| compound | space group | system | functional | remark | result |
|---|---|---|---|---|---|
| ZnGeAsP | I2₁2₁2₁ | gap: HSE06, wavelength: 589, thickness: 500 | r²SCAN with independent particles and HSE06's gap, where absorption reaches 1 per μm | by direct transitions alone, 0.19 eV above the indirect gap | absorption onset (α = 1 μm⁻¹) 1.90 eV |
| BeMgSi₂P₄ | I4̄ | - | DFT-r2SCAN | - | largest eigenvalue of κ_lat (r2SCAN, phonon BTE, T = 300 K) 37.16 W/mK |
| LiVHAs₂O₈ | Pc | - | Boltzmann equation in r²SCAN+U | without scattering by spins | κ_lat anisotropy ratio (max/min) at room temperature from BTE calculations using r2SCAN with a Hubbard U correction 1.37; minimum over directions of the lattice thermal conductivity κ_l at room temperature from Boltzmann transport using r2SCAN with a Hubbard U correction 2.44 W/mK; average lattice thermal conductivity at room temperature (r2SCAN+U) 2.79 W/mK |
| Ho11Ni4Al9 | Cmmm | - | DFT-r2SCAN | - | density 7.57 g/cm³; formation energy ΔE_cp relative to the most competing phases -5 meV per atom; total density of states (TDOS) at E_F 0.44 per eV per atom |